First-principles data

Calculations on the reaction HfHCp(NH)* → HfH(NH)* + (Cp)* on Hf/N-terminated HfN(100) with rev-vdW-DF2 (remark: the saddle has no imaginary mode on a rigid slab; a much lower path may exist; DFT didn't follow the whole path) yield a Hf-C distance in the transition state (breaking bond) of 3.87 Å, a net Bader charge on the adsorbate in the transition state of -1.19 e and a zero-point correction to the forward barrier of -0.07 eV.

Calculations on an O atom (bonded to 3 In at 2.03 to 2.13 Å) in amorphous mixed oxide of indium, gallium and zinc in the atomic proportions 3:1:1 (quenched sample no. 7, free of defects) with r2SCAN with semicore states (remark: such values missed their lab check; a learned potential made the glass) yield a quadrupole coupling C_Q of ¹⁷O of 4.68 MHz.

Calculations on the gas-phase protolysis Pt(CH2CHCH2)2 + HI → Pt(CH2CHCH2)I + CH3CHCH2 with ωB97X-D3(BJ) yield a transition-state entropy at 298 K and 1 bar (relative to the separated reactants, singlet path, step 1 of 2) of -138.4 J/(mol K) and a zero-point contribution to the transition-state enthalpy (relative to the separated reactants, singlet path, step 1 of 2) of 3.6 kJ/mol.

Calculations on a single boron atom on the (211) face of molybdenum with r2SCAN+rVV10 (remark: this method missed its lab check on barriers; the slab's magnetism may be an artefact) yield a hopping diffusion barrier in the easiest direction of 0.873 eV.

Calculations on the reaction Br(g) → Br(surface) on Al(100) + 3.1 Br/nm² (adsorbed on the bare surface) (cell area 1.27 nm²) with RPBE//r2SCAN+rVV10 (remark: r2SCAN+rVV10 missed its lab check; a rebuilt layer, which a real surface needn't reach) yield a mean reaction energy (from zero up to this coverage) of -2.73 eV.

With DD-PBE0 on HSE06 geometries, we obtain for the Mo_Ge defect in rutile germanium dioxide [P4_2/mnm, no. 136] (charge 0, spin 1, about D2h symmetry, nucleus: Ge with 6 O at 1.86 to 1.92 Å, 2.92 Å from the atom with the most spin, mean of 2 alike) a quadrupole coupling eQVzz/h of ⁷³Ge of -22.3 MHz and a net spin on the atom (in its Voronoi cell) of 0.013 electrons.

Calculations on the amorphous phase of Ru60Si15O25 (melt-and-quench method) with LDA on PBEsol geometries (remark: its elements have begun to separate, so it may depend on the cell's size; not fully relaxed; a learned potential made the glass) yield a density of states at the Fermi level of 0.69 states/(eV atom).

With r2SCAN+rVV10, we obtain for 4-layer GaSe with AbbA BccB CaaC BccB stacking (stacking order: bottom → top, anions: uppercase) (remark: not checked against measurements) a valence band maximum relative to the vacuum above (at 0.07 of the way from Γ to K) of -5.489 eV, a share of the valence band maximum on layer 1 from the bottom of 13 %, a share of the valence band maximum on layer 2 from the bottom of 35 %, a share of the valence band maximum on layer 3 from the bottom of 37 %, a share of the valence band maximum on layer 4 from the bottom of 14 % and a conduction band minimum relative to the vacuum above (at Γ) of -3.781 eV.

Calculations on polar orthorhombic (Pca21) ZrO2 with Sc on 6.25% of the cation sites and W on 3.12% of the cation sites (at zero stress, single quasirandom Zr29Sc2WO64 supercell without domain walls, tensor axes: 1 long axis, 3 along P (P = 0 in fluorite)) with HSE06 (remark: not checked against measurements) yield an elastic constant C44 of 87 GPa, an elastic constant C55 of 75 GPa and an elastic constant C66 of 116 GPa.

Calculations on H diffusion along the coincidence interface of Ru(0001) with Ta-terminated WC-type TaN(0001) (16:13 coincidence cell, rotation angle 13.9°, TaN strained by 2.2% and 2.2%) with PBEsol (remark: the same calculation in r2SCAN missed its lab check; an idealized interface) yield a segregation energy from its most stable site in bulk Ru (negative if bound) of -0.43 eV.

With binary-encounter-Bethe (BEB) theory on G0W0 levels//ωB97X-D3(BJ), we obtain for gaseous SiH3Ph (name: phenylsilane) (remark: not checked against measurements) an electron energy at the peak of the ionization cross section of 68 eV.

Calculations on a wurtzite Al0.67Sc0.33N(0001) film sandwiched between two Mo(110) electrodes under short-circuit boundary conditions (8 cation planes thick, ordered alloy with zigzag chains of the rarer cation, bcc Mo strained to fit the film, abrupt single-domain model, with Nb in place of the metal of the electrode's first plane at its top interface, polarized toward the top interface) with r2SCAN+rVV10 (remark: not checked against measurements) yield an out-of-plane zero-field polarization of the structure in the film's middle (counted from the layered hexagonal structure) of 108.5 μC/cm², an electric displacement field in the film's middle of 109.4 μC/cm², an out-of-plane strain in the film's middle (relative to the bulk at the same in-plane lattice) of 0.3 % and a mean out-of-plane polar cation-anion offset in the bulk of 0.50 Å.

With DD-r2SCAN, we obtain for the P_Si-Vac_Si associate in zinc blende SiGe [F-43m, no. 216] (chemically ordered alloy, total spin moment of 1 μ_B in the 0 charge state and 2 μ_B in the -1 charge state) (remark: the spin is unsure; the same atoms are lower as another defect; from an extrapolated curve; such barriers missed their lab check, and real ones can be far lower) a classical capture barrier from the configuration-coordinate curves (hole capture at charge -1) of 0.57 eV.

With HSE06, we obtain for polar Pca2₁ Hf0.25Zr0.75O2 containing Sr on 6.25% of cation sites together with compensating O-site vacancies on 3.12% of O sites (at zero stress, single quasirandom Zr23Hf7Sr2O62 supercell without domain walls, tensor axes: 1 long axis, 3 along P (P = 0 in fluorite)) (remark: not checked against measurements) a piezoelectric constant e33 of -1.25 C/m², a piezoelectric constant e31 of -1.51 C/m², a piezoelectric constant e32 of -1.89 C/m², a piezoelectric constant e15 of -0.48 C/m² and a piezoelectric constant e24 of 0.44 C/m².

Calculations on one triplet O2 molecule in CaMgSi2O6 glass with PBE0-D3(BJ) on r2SCAN+rVV10 geometries (remark: not checked against measurements; a learned potential made the glass; the search can miss sites where the gas takes an electron or reacts; in some cells a lower path may be missing, or what the saddle joins is unconfirmed, or one of the path's saddles is unconfirmed, so the barrier may be too low, or the top is approximate, as no saddle converged) yield a barrier to permeation (highest point of the easiest path through the glass, relative to the free gas, median over 5 cells) of 1.87 eV and a barrier to diffusion (highest point of the easiest path through the glass, relative to the lowest site, median over 5 cells) of 1.71 eV.

With rev-vdW-DF2, we obtain for the reaction NH2* → NH* + H* on Al/Cu-terminated θ-CuAl2(101) (remark: this method missed its lab check) an activation barrier from the adsorbed reactant of 1.39 eV.

With r2SCAN+rVV10, we obtain for the Mo/o-Hf0.5Zr0.5O2/Mo stack in short circuit ((001)-oriented Pca2_1 film, (110)-oriented metal) (8-cation-plane film, ordered cation arrangement, bcc Mo electrodes strained in-plane to match the film, sharp interfaces, single domain, P referenced to the cubic fluorite phase and pointing up, H interstitial between cation planes 5 and 6 counted from the bottom, 1 per 79 Å², charge-neutral supercell) (remark: not checked against measurements; includes a change in the film far from the defect) a formation energy of the added H (relative to H2 at 0 K, uncorrected) of 1.22 eV.

With LDA, we obtain for Hf0.5Zr0.5O2 (polar orthorhombic, No. 29) doped with Al on 6.25% of cation sites and F on 3.12% of anion sites (at zero stress, single quasirandom Hf15Zr15Al2O62F2 supercell without domain walls, tensor axes: 1 long axis, 3 along P (P = 0 in fluorite)) (remark: not checked against measurements) a piezoelectric constant e33 of -1.58 C/m², a piezoelectric constant e31 of -1.63 C/m², a piezoelectric constant e32 of -1.63 C/m², a piezoelectric constant e15 of -0.28 C/m² and a piezoelectric constant e24 of 0.68 C/m².

With r2SCAN with HSE06 band edges, we obtain for the Zn_In defect in tetragonal AlInP2 [P-4m2, no. 115] (under the most favourable growth conditions for the dopant, Δμ_Zn = -0.2 eV and Δμ_In = -0.36 eV relative to the elemental phases) (remark: not checked against measurements) a formation energy with Fermi level at valence band top (charge +1) of 1.52 eV, a formation energy with Fermi level at valence band top (charge 0) of 1.05 eV, a formation energy with Fermi level at valence band top (charge -1) of 1.15 eV and a formation energy with Fermi level in mid gap of 0.02 eV.

With optB86b-vdW on r2SCAN geometries, we obtain for vacancy-assisted Sb migration in cubic TiRu [Pm-3m, no. 221] (substitutional on the Ru site, paired with a Ru vacancy, chemical potentials limited by the elemental phases or spontaneous vacancy formation, competing compounds neglected) (remark: the same calculation in r2SCAN missed its lab check; a structure wasn't relaxed in its final electronic state; an upper bound; diffusion in real samples may be far faster) an activation energy of diffusion with equilibrium vacancies (Ru-rich) of 6.48 eV and an activation energy of diffusion with equilibrium vacancies (Ti-rich) of 4.95 eV.

With r2SCAN, we obtain for polar orthorhombic (Pca21) Hf0.75Zr0.25O2 with Si on 6.25% of the cation sites (stress-free, one quasi-random Hf23Zr7Si2O64 cell, uniform polarization reversal through the tetragonal structure) (remark: the same calculation in r2SCAN+rVV10 missed its lab check; the tetragonal structure is distorted; real films switch at far lower fields) an intrinsic coercive field from the path's steepest slope (forward) of 37.4 MV/cm and an intrinsic coercive field from the path's steepest slope (backward) of 13.5 MV/cm.

Calculations on a recoiling O atom in HfO2 (monoclinic baddeleyite structure, axes a < b < c, β = 99°, bonded to 4 Hf, 192-atom cell at 0 K, kicked along [-0.2 -0.29 -1], 33° from pointing at a bonded neighbour, on a line that passes 0.9 Å from the O atom 2.5 Å ahead, one trajectory after a recoil of 42.8 eV) with r2SCAN molecular dynamics yield a potential energy over the perfect crystal's (at 2.48 fs) of 2.61 eV, a potential energy over the perfect crystal's (at 3.98 fs) of 7.84 eV, a potential energy over the perfect crystal's (at 5.54 fs) of 15.78 eV, a potential energy over the perfect crystal's (at 8.54 fs) of 17.67 eV, a potential energy over the perfect crystal's (at 12.63 fs) of 14.24 eV and a potential energy over the perfect crystal's (at 18.89 fs) of 19.36 eV.

Calculations on a vacuum-separated Hf0.5Zr0.5O2 (011) slab containing 4 cation planes and constructed from the non-centrosymmetric orthorhombic structure (space group Pca2_1) (c-axis polarization, alternating hafnium and zirconium planes, uptake of 1 OH⁻ per 37 Å² on the positive face and as many H⁺ on the negative face) with HSE06 on r2SCAN+rVV10 geometries (remark: not checked against measurements; the bare film is only metastable) yield an energy change from the bare film (per pair of charges put on the faces, taking up H2O, negative if favorable) of -3.103 eV.

With HISS, we obtain for an O vacancy with added H near the SiO2/Si(001) interface (depth in a-SiO2 = 1.1 Å, relative to interface 1) (remark: one site in one model; not checked against measurements) a passivation reaction energy (negative if exothermic) exchanging atoms with H2 molecules (Fermi level at mid-gap of Si) of 0.51 eV.